Q: What does GGA-PBEsol give for Pd2NiTi (#123)?
A: The volume is 13.4 Å³ per atom.